r2SCAN+rVV10 run on Ca2NiGa intermetallic (space group R3m, no. 160) finished: imaginary part of the dielectric constant due to interband transitions at 3 eV = 3.9, imaginary part of the dielectric constant due to interband transitions at 5 eV = 2.7
r2SCAN run on lithium barium cobalt hydride (LiBa2CoH6) (space group P-3m1, no. 164) finished: size of the Ba NMR quadrupolar coupling CQ = 39.2 MHz, highest ν_NQR(Ba) = 19.6 MHz, electric field gradient Vzz at Co = 0.093 ×10²¹ V/m², cobalt electric field gradient (EFG) asymmetry parameter = 0.21, size of the Co NMR quadrupolar coupling CQ = 0.943 MHz, highest ν_NQR(Co) = 0.201 MHz
r2SCAN run on cobalt aluminum germanide (Co6AlGe) (space group P4/mmm, no. 123) (remark: metallic, and in good metals electrons carry most of the heat) finished: K/G = 2.05, longitudinal sound velocity = 6.24 km s⁻¹, transverse sound velocity = 3.39 km s⁻¹, average elastic wave velocity vm = 3.78 km s⁻¹, ΘD = 502 K, theoretical minimum κL = 1.4 W/mK
r2SCAN run on barium indium gallium germanide (Ba2InGa4Ge3) (space group P-4m2, no. 115) finished: partial DOS of Ge 4p states at EF per eV and Ge atom = 0.17